Si DB (SiO2≡Si•) near the SiO2/strained Si0.75Ge0.25(110) interface (Si0.75Ge0.25 lattice-matched to Si), 1.4 Å into the amorphous SiO2 from interface 1, total charge 0, reaction: Si-F + H2O → Si-OH + HF / r²SCAN (remark: one path at one site in one model; an end point may not be fully relaxed; more than one step, with one saddle converged; not checked against measurements) / energy of the transition state relative to the neutral passivated site alone and H2O in the gas: 1.09 eV
•Ga≡N3 defect near the interface of SiO2 on polar-face GaN, 0.7 Å into the GaN from interface 1, the Ga face, (0001), of GaN against SiO2, total charge 0, reaction: among the atoms of Ga-F + H2O, a step that breaks Ga-O, Ga-F and O-H and forms Ga-O, Ga-O and F-H / RPBE (remark: one path at one site in one model; a more direct path may be much lower; an end point may not be fully relaxed; may include a change elsewhere in the stack; not checked against measurements) / energy of the transition state relative to the neutral passivated site alone and H2O in the gas: 0.61 eV